First-principles data

Formula; Symmetry; Method; E_form [eV per atom]; measured
Pd₂AuAs; Cmcm; r2SCAN meta-GGA; -0.22; -
C₁₀H₁₀AgClN₄O₄S; P2₁2₁2; r2SCAN+rVV10; -0.03; -
Mg₂PdAu₄; I4/mmm; r2SCAN meta-GGA; -0.46; -
BaAuSb₂; Cmcm; r2SCAN+rVV10; -0.74; -
BaNiGa6; P4/mmm; r2SCAN meta-GGA; -0.41; -
CaCuO(AsO₄); P2₁2₁2₁; r2SCAN meta-GGA; -1.69; -
Y6ZnTe5; C2/m; r2SCAN+rVV10; -1.41; -
CsPd₂Cl₈; P2/m; r2SCAN+rVV10; -0.92; -
PbO; I4/m; r2SCAN+rVV10; -1.15; PbO (phase not stated): formation enthalpy = -219.2 kJ/mol (298 K)
Ba₂Rh₄Ge₅; Cmcm; r2SCAN meta-GGA; -0.71; -
Tl₃PdF₆; I4/m; r2SCAN meta-GGA; -1.78; -
ScIrPdIn; F-43m; r2SCAN meta-GGA; -0.80; -